{"formula": "tetragonal Sc₄Y", "sg": "I4/mmm, No. 139", "case": "(110) face, 4.7 Å film", "xc": "r²SCAN", "vacuum work function [eV]": 2.70}
{"formula": "WSTe", "case": "tungsten-site indium (6-fold site) in a sheet, 1 in 12", "xc": "PBEsol", "vacuum work function [eV]": 4.75}
{"formula": "orthorhombic Ga₂AuMgBa", "sg": "Imm2, No. 44", "case": "(100) face, 8.9 Å film", "xc": "r2SCAN+SOC", "vacuum work function [eV]": 3.45}
{"formula": "rhombohedral NiSeS", "sg": "R3̄m, No. 166", "case": "ultrathin sheet, 1 layer", "xc": "HSE06+D3(BJ)", "vacuum work function [eV]": 4.95}
{"formula": "hexagonal MnTaGe", "sg": "P6̄2m, No. 189", "case": "(101̄0) face, 5.6 Å film", "xc": "HSE06", "remark": "doubtful", "vacuum work function [eV]": 4.46}
{"formula": "tetragonal AgAuZr₂", "sg": "P4/mmm, No. 123", "case": "(110) face, 4.3 Å film", "xc": "r2SCAN+SOC", "vacuum work function [eV]": 3.64}
{"formula": "monoclinic Mo₂Ti₃WC₆", "sg": "C2/m, No. 12", "case": "(110) face, 8.6 Å film", "xc": "vdW-DF2", "vacuum work function [eV]": 4.37}
{"formula": "hexagonal InPd₃", "sg": "P6₃/mmc, No. 194", "case": "(0001) face, 6.8 Å film", "xc": "PBEsol", "vacuum work function [eV]": 4.91}
{"formula": "cubic CoMnVSi", "sg": "F4̄3m, No. 216", "case": "(110) face, 5.9 Å film", "xc": "PBEsol", "vacuum work function [eV]": 4.71}
{"formula": "orthorhombic GaIn₂Te₂Se", "sg": "Imm2, No. 44", "case": "(100) face, 8.4 Å film", "xc": "PBEsol", "remark": "doubtful", "vacuum work function [eV]": 4.55}
{"formula": "cubic Zn₂PdHf", "sg": "F4̄3m, No. 216", "case": "(110) face, 8.9 Å film", "xc": "MS-PBEl", "vacuum work function [eV]": 4.20}
{"formula": "Hf3Si", "sg": "Pm-3m", "case": "(111) surface, 12.2 Å film", "xc": "r²SCAN", "vacuum work function [eV]": 4.07}